Calculated properties

Compound  Symmetry  Case  Functional  Remark  Result
Zn-doped Ge (Fd-3m, 3.4×10²⁰ cm⁻³, 0.781 at.% substitutional Zn)  -  periodic array of neutral dopants, at the undoped r2SCAN lattice, no spin-orbit coupling, conduction band edge taken at L  LAK on r2SCAN geometries  not checked against measurements  shift on doping of the lowest level into which the valence band edge splits -0.461 eV; spectral weight of the lowest level into which the valence band edge splits 12 %; shift on doping of the second-lowest level into which the valence band edge splits 0.144 eV; spectral weight of the second-lowest level into which the valence band edge splits 87 %
clean rutile-type GeO$_2$(110)  -  etch step *OH + *OH → *O + H2O(g) (H2O forming from OH and a neighbouring OH; once the site has reacted with 2 HF), 1.07 nm² cell  rev-vdW-DF2//r2SCAN+rVV10  not checked against measurements; other bonds change too; sensitive to the slab's thickness; the initial surface may have a lower form  reaction energy (to the separated products, at the best site found) 1.77 eV
amorphous oxide with a metal composition of In:Ga:Zn = 2:3:1  -  O atom (bonded to 2 In and 1 Ga at 1.85 to 2.12 Å), defect-free, quenched sample 4  LAK on r2SCAN geometries  such values missed their lab check; a learned potential made the glass  quadrupole coupling C_Q of ¹⁷O 4.20 MHz
niobium disilicide  P6$_2$22  freestanding 1.01-nm-diameter nanowire oriented along the [0001] direction, 36 atoms per repeat, as Nb12Si24  PBEsol + non-self-consistent spin-orbit coupling on rescaled r2SCAN geometries  partly reconstructed from the ideal cut; functionals differ widely on its moments; its moments gain little, and may vanish with more k-points  density of states at the Fermi level 0.673 states/(eV atom)
a Ge dangling bond (backed by two Si and one Ge) near the interface of SiO2 on relaxed Si0.25Ge0.75(001)  -  0.9 Å into the Si0.25Ge0.75 from interface 1, total charge 0, reaction: Ge• + H2O → Ge-OH + H  r2SCAN+rVV10  one path at one site in one model; the released atom ends up bonded, not free; not checked against measurements  forward barrier 0.98 eV
reaction Pt(CH3)2(CO)2* → Pt(CH3)2(CO)* + CO* on Si-terminated PtSi(011) (axes b < a < c) precovered with 5.7 I per nm²  -  1.58 nm² cell  harmonic transition-state theory on rev-vdW-DF2  this method missed its lab check on clean surfaces' barriers; the barrier may be too high, as the path starts above the reactants' lowest state; no saddle was found on the path; may be too fast, as any rise to the separated fragments isn't counted  log10 of the reaction probability per collision from the gas (300 °C, if the layer doesn't block it) -7.1
4H-SiC(0001)/Al$_2$O$_3$ interface structure  -  O atom (bonded to 3 Al at 1.78 to 2.08 Å; 1.9 Å from the defect's centre; 2.5 Å into the amorphous Al2O3 from the interface at the C face (000-1) of 4H-SiC) at an O vacancy (charge +2; 2.1 Å into the amorphous Al2O3 from the interface at the C face (000-1) of 4H-SiC) in a stack  PBEsol ΔSCF on HSE06 geometries  atoms' shifts narrowly missed their lab check; one small model of the interface; includes a wider rearrangement of the stack  core-level O 1s binding-energy shift (relative to the same atom without the defect) 0.85 eV; initial-state part of the O 1s shift (relative to the same atom without the defect) 1.36 eV; final-state (screening) part of the O 1s shift (relative to the same atom without the defect) -0.51 eV
diffusion of the pair of substitutional B and a vacancy on Si sites in bulk C11b MoSi2  -  -  DFT-r2SCAN  not checked against measurements  migration barrier 0.61 eV
scission of surface-bound CH$_2$CH into surface-bound CH$_2$ and CH on the Co/Si termination of CoSi$_2$(110)  -  -  harmonic transition-state theory on optB88-vdW//rev-vdW-DF2  the same calculation in rev-vdW-DF2 missed its lab check on barriers  log10 of the forward rate constant in s⁻¹ (200 °C) 1.3; log10 of the forward rate constant in s⁻¹ (300 °C) 3.3; log10 of the forward rate constant in s⁻¹ (400 °C) 4.7; log10 of the backward rate constant in s⁻¹ (300 °C, per site at unit coverages) 2.5
(101)-oriented alpha-cristobalite SiO$_2$ with 4.9 Q3 Si-OH surface sites per nm²  -  band of the Hf-Cl stretch of Cl bonded to Hf (mixed with the Hf-O stretch of OH bonded to Hf and Si; the lower in wavenumber of 2 such; one mode per cell) at the reacting site after the step O-HfCl3* + MeOH → O-HfCl2(OMe)* + HCl (earlier: HfCl4 binds at O-H and loses Cl as HCl), 1.6 nm² cell  DFT-PBEsol  the product may have lower forms  mean length of the stretching bonds 2.391 Å
amorphous form of Ga$_2$O$_3$  -  O atom (bonded to 3 Ga; 2.37 Å from the defect) at an O vacancy holding one H (charge -1; as H on metal; the missing O was bonded to 3 Ga; nearest metals Ga at 1.5 Å, Ga at 1.7 Å, Ga at 2.0 Å, Ga at 3.1 Å and Ga at 3.3 Å)  DFT-r2SCAN  such values missed their lab check; a learned potential made the glass; metals trap two of the electrons  quadrupole coupling C_Q of ¹⁷O 5.78 MHz; field-gradient asymmetry η 0.18
Ge(110), with one H on each top Ge atom, after adsorbing 4.4 H per nm²  -  removal of one surface atom as GeH3(g), 1.36 nm² cell  HSE06//r2SCAN+rVV10  not checked against measurements; a rebuilt layer, which a real surface needn't reach; an upper bound  removal energy (at the easiest site found, with any ligands taken from the surface) 2.53 eV
low-k organosilicate glass (SiCOH) with a 1:1 CH3:Si ratio (Si$_{22}$C$_{22}$O$_{33}$H$_{66}$ supercell)  -  reaction Si-CH3 + H2S → Si-SH + CH4 of one molecule with one Si-CH3 bond, at the bond with the lowest transition state found  r2SCAN+rVV10  barely checked against measurements; the glass is a bond-switching model; probably about 0.2 eV too low, to judge by coupled cluster on molecules  activation barrier (from the molecule's lowest state beside the bond) 2.18 eV
bare AlN(10-10)  -  Hf atom (in C9H17HfN2; bonded to 2 N and 5 C, and to 2 N of the surface) of reacted HfCp(NMe2)3 (split into C9H17HfN2 (on Al and N) and C2H6N (on Al)), coverage 0.59 per nm²  r2SCAN ΔSCF on r2SCAN+rVV10 geometries  not checked against measurements; other products may be lower; less sure, as electrons probably drifted into a level that the hole pulls down; less sure for a transition metal in a compound  core-level Hf 4f7/2 binding-energy shift (relative to Hf bonded to 3 N and 5 C in gaseous HfCp(NMe2)3) 1.19 eV; final-state (screening) part of the Hf 4f7/2 shift (relative to Hf bonded to 3 N and 5 C in gaseous HfCp(NMe2)3) -1.17 eV
clean Al(111)  -  ordered monolayer of the phosphonic acid C10H6F17O3P (R-PO(OH)2 → RPO3H* + ½ H2, R = 1H,1H,2H,2H-perfluorodecyl), 3.63 molecules per nm², 1 per cell  optB88-vdW on rev-vdW-DF2 geometries  not checked against measurements; noisy by about 0.05 eV  work function of the uncoated surface 4.23 eV
amorphous oxide with a metal composition of In:Ga:Zn = 1:1:2  -  In atom (bonded to 5 O at 2.10 to 2.16 Å), defect-free, quenched sample 7  LAK on r2SCAN geometries  such values missed their lab check, which had only other elements; a learned potential made the glass  quadrupole coupling C_Q of ¹¹⁵In 191 MHz